{"compound": "reaction Zr(CH3CH(CH2)CH3)Cl3* + H* → ZrCl3* + CH3CH(CH3)CH3* on Al-terminated D023-ZrAl3(110)", "method": "rev-vdW-DF2", "Zr–C distance in the transition state, breaking bond [Å]": 2.42, "C-H separation at the saddle point for the nascent bond [Å]": 1.53, "magnitude of the imaginary frequency at the transition state in the rigid-slab approximation [cm-1]": 859, "q_Bader(ads) at the TS [e]": -1.48, "change in forward activation energy on including zero-point energy [eV]": -0.01}
{"compound": "substitutional Pd on one Si site 6.1 Å below the Si-terminated CoSi2(111) surface", "method": "rev-vdW-DF2", "height of Pd relative to the top atomic plane of the clean surface [Å]": -6.05, "displacement Δr of Pd from its nominal lattice site [Å]": 0.05, "Pd–Co nearest-neighbour distance [Å]": 2.38, "Pd–Si nearest-neighbour distance [Å]": 2.69, "Bader charge of the palladium atom [e]": -0.34, "largest atomic displacement in the host lattice [Å]": 0.13}
{"compound": "GaN", "system": "(Ca_Ga + B_Ga) complex, charge state 0, Cs symmetry", "method": "r2SCAN", "defect bond length d_B-N (shortest) [Å]": 1.442, "total spin magnetic moment [μ_B]": 1}
{"compound": "one boron atom introduced into the amorphous Ti35Si22N43 structure", "system": "in one cell, at the most stable site, with nearby atoms N 1.48, Si 2.05, Si 2.14, Ti 2.26, Ti 2.33, Ti 2.52, Ti 2.88 Å away, without zero-point energy", "method": "PBEsol on rescaled r2SCAN geometries", "remark": "not checked against measurements; a learned potential made the glass", "solution energy at the most stable site per atom, relative to α-rhombohedral B [eV]": 0.03}
{"compound": "Si-C bond-breaking step in wet etching of low-k SiCOH (modeled by the SiF3-CH3 cluster) by H3PO4 in water", "system": "with 3 extra explicit water molecules and 1 M etchant, via an associative route", "method": "ωB97M-V/SMD//B3LYP-D4", "remark": "this method missed its lab check", "electronic energy ΔE of the addition intermediate referenced to the free reactants [kJ/mol]": -23.8}
{"compound": "adsorbate-free Si(001)-(2x1)", "system": "band of the Si-O stretch of OH bonded to Si (mixed with the motion of the slab's own bonds; bend of OH bonded to Si; one mode per cell) at the reacting site after the step H2O(g) → OH* + H* (at the two atoms of one dimer (bare Si and bare Ge)), 2.4 nm² supercell", "method": "rev-vdW-DF2", "remark": "the product may have lower forms", "average length of the stretching bonds [Å]": 1.673}
{"compound": "ordered Mg0.75Cd0.25Te", "space_group": "No. 215", "system": "Li_Cd center, ordered alloy, chemical potentials referenced to the elemental phases", "method": "HSE06", "remark": "a lower state may be missing; not checked against measurements", "defect formation energy at mid-gap [eV]": -0.42, "favored charge state for the Fermi level at the gap center [e]": -1, "ΔE_f(q = +1) with the Fermi energy at the VBM [eV]": 0.42, "ΔE_f(q = -1) with the Fermi energy at the VBM [eV]": 0.96}
{"compound": "Ge", "system": "(As_Ge + As_Ge) complex, ground-state configuration in each charge state", "method": "HSE06", "remark": "the pair may not be bound", "(+2/+1) thermodynamic transition level above the valence band edge [eV]": 0.25, "d(E_T − E_V)/dp, +2/+1 level [meV/GPa]": 8, "∂(E_CBM − ε(+2/+1))/∂P [meV/GPa]": 42}